formula & system & theory & remark & result \\
\hline
the reaction Ni(tmeda)Cl* → Ni(tmeda)* + Cl* on Si-terminated NiSi2(111) & tmeda: tetramethylethylenediamine & harmonic transition-state theory on rev-vdW-DF2 & this method missed its lab check on barriers; the barrier may be far too high, as the path may not begin at the reactant's lowest pose & log10 of the rate constant of the forward reaction in s⁻¹ at 200 °C 8.8; log10 of the rate constant of the forward reaction in s⁻¹ at 300 °C 9.7; log10 of the rate constant of the forward reaction in s⁻¹ at 400 °C 10.4; log10 of the reverse rate constant in s⁻¹ at 300 °C, per site at unit coverages 5.3 \\
HI(a) → H(a) + I(a) dissociation step on the Cu(111) facet & - & harmonic transition-state theory on rev-vdW-DF2 & this method missed its lab check on barriers; the path may rise further; only an estimate, as no saddle converged & log10 of the rate constant of the forward reaction in s⁻¹ at 200 °C 12.3; log10 of the rate constant of the forward reaction in s⁻¹ at 300 °C 12.3; log10 of the rate constant of the forward reaction in s⁻¹ at 400 °C 12.3; log10 of the reverse rate constant in s⁻¹ at 300 °C, per site at unit coverages -0.1; log₁₀ of the surface reaction probability per collision from the gas phase at 300 °C 0.0 \\